| Formula | Space group | Case | Method | Remark | Result |
|---|---|---|---|---|---|
| Ga2AlB2P5 | Cm | - | DFT-PBEsol | - | lowest optical phonon at the zone centre (negative if imaginary) 84.62 cm⁻¹ |
| Ba₂Mg₃Ga | R3̄m | - | mBEEF | - | volume 31 Å³ per atom |
| Cd₂AlIn₃O₈ | R3̄m | - | DFT-PBEsol | - | transverse speed of sound in a polycrystal 2.795 km/s; elastic Debye temperature 397.8 K |
| KNa₂As | Fm3̄m | - | DFT (LDA) | - | energy of formation -0.4 eV per atom |
| Ba₂MgS₂Br₂ | I4/mmm | - | r²SCANh | - | calculated smallest direct gap 3.931 eV |
| ε-Au₃In | - | +1.5% biaxial strain in the (001) plane | DFT-PBEsol | without LO-TO splitting | top optical phonon 150 cm⁻¹ |
| TiAgZn₂ | Fm3̄m | - | mBEEF | - | volume 15 Å³ per atom |
| Au₂Pd₂SnSb | R3m | on the lattice of Au2In2SnSb | DFT (LDA) | - | density of states within about 0.2 eV of the Fermi level 0.480 states/eV per atom |